Calculated properties

NaPrS2 in P4/mmm
functional: r²SCAN+rVV10
shear modulus G: 40 GPa
elastic modulus: 99 GPa

Al1 Cs3 O3 in P21/c, no. 14
functional: DFT-r2SCAN
net spin moment: 0.00 Bohr magnetons per atom

Al3 C3 Lu2 N1 in P63/mmc, no. 194
functional: DFT-r2SCAN
shear modulus G: 153 GPa
elastic modulus: 355 GPa

Al4 Mg1 Te7 in P1, no. 1
functional: HSEsol
average volume per atom: 31.1 Å^3/atom

Ca2 O4 Pd1 in Pbam, no. 55
functional: DFT-r2SCAN
shear modulus G: 65 GPa
elastic modulus: 166 GPa

Ce1 O4 Th1 in R-3m, no. 166, temperature: 300
functional: Boltzmann equation in PET-OMat, on a structure that the potential relaxed and DFT didn't
proportion of lattice thermal conductivity due to interband phonon tunnelling at 300 K (Boltzmann transport, machine-learned interatomic potential): 6.98 %
4-phonon scattering normalised by total scattering for heat-transporting modes at 300 K (phonon Boltzmann equation, MLFF): 4.2 %
MLIP-BTE mean free path Λ_50 at 50% thermal conductivity accumulation at 300 K: 13.5 nm
a-axis lattice thermal conductivity at 300 K (BTE, machine-learned potential): 8.04 W/(m K)
BTE-calculated LTC along the b axis at 300 K using a machine-learning force field (MLFF): 8.04 W/(m K)
MLIP-based BTE lattice thermal conductivity along c at 300 K: 8.21 W/(m K)

Cs1 O3 P1 in P-421c, no. 114, temperature: 300
functional: Boltzmann equation in r²SCAN
mean relative spectral width of the phonon modes at 300 K from Boltzmann transport theory at the r²SCAN level: 8.60 %

Al2 Ga1 in P4/nmm, no. 129
functional: r²SCAN+rVV10
imaginary part of the interband dielectric function averaged over 800–2500 nm: 66.7
average 700–1350 nm optical absorption per particle volume for a small spherical nanoparticle in water: 0.8 μm² per μm³
average 400–700 nm optical absorption per particle volume for a small spherical nanoparticle in water: 2.1 μm² per μm³

Ge2 Mn1 O6 in P42/mnm, no. 136, temperature: 300, grain: 20
functional: DFT-r2SCAN
remark: without scattering by spins
phonon thermal conductivity κ_ph in the direction where it is highest, from the Boltzmann equation with r2SCAN at 300 K: 44.15 W/(m K)
r2SCAN-BTE orientationally averaged lattice thermal conductivity at 300 K in the isotopically pure limit: 37.26 W/(m K)
r2SCAN-BTE κ_l ∥ a at 300 K: 31.51 W/(m K)
phonon thermal conductivity along b at 300 K from r²SCAN Boltzmann transport calculations: 31.51 W/(m K)
c-axis lattice thermal conductivity at 300 K from the Boltzmann transport equation with r2SCAN: 44.15 W/(m K)

Ge4 Nd4 Pb1 Sn1 Zn12 in Pmm2, no. 25
functional: PBEsol, Reuss's bound at 300 K
bulk modulus in the Reuss approximation at 300 K calculated with the PBEsol functional: 75.0 GPa

C4 K3 S1 in R-3m, no. 166, wavelength: 1064, thickness: 10
functional: DFT-PBEsol
polarization contrast in reflectance at 1064 nm: 66 points

Cr2ZrVO6 in R3
functional: DFT-HSE06
calculated band gap: 2.32 eV